DFT results

monoclinic Fe8SiO12 [P21/m]
functional: r2SCAN+U
atomic volume: 11 Å³ per atom